Calculated properties

With r²SCAN + Boltzmann transport with a constant mean free path, we obtain for In₄Rh₂Hf₅ in Pbam (r2SCAN cell and atomic positions, with b > a > c) (remark: this method missed its lab check; the mean Hall coefficient's sign depends on the scattering that is assumed; may not be converged; the bands' parts of the mean Hall coefficient nearly cancel, so unequal scattering could change even its sign; so anisotropic that a polycrystal's value can lie far from the mean) a low-field Hall coefficient R0 for H ∥ a at T = 295 K of -5.87 ×10⁻¹⁰ m³/C, an ordinary low-field Hall coefficient RH for B ∥ b at 295 K (negative for electrons) of -5.00 ×10⁻¹⁰ m³/C, a weak-field ordinary Hall constant at 295 K for a c-axis field (positive if hole-like) of -10.5 ×10⁻¹⁰ m³/C and a direction-averaged initial slope dρ_H/dB of the ordinary Hall resistivity at 295 K (negative if electron-like) of -7.13 ×10⁻¹⁰ m³/C. With PBEsol (partly with r²SCAN force constants) + T-matrix and Boltzmann transport, we obtain for Cᵢ in rock-salt magnesia (neutral defect with 2 unpaired electrons) (remark: the same calculation in r2SCAN missed its lab check; leaves out scattering by the defect's spin or reorientation) a lattice contribution to the thermal conductivity at 300 K with 1 × 10¹⁷ defects per cm³ of 54.2 W m⁻¹ K⁻¹, a lattice component of the thermal conductivity at 300 K with 1 × 10¹⁸ defects per cm³ of 54.0 W m⁻¹ K⁻¹, a kL (300 K, defect conc. 1e19 cm⁻³) of 51.7 W m⁻¹ K⁻¹, a lattice thermal conductivity κL (300 K, 1e20 defects/cm³) of 38.8 W m⁻¹ K⁻¹ and a phononic thermal conductivity at 300 K with 1 × 10²¹ defects per cubic centimetre of 17.5 W m⁻¹ K⁻¹.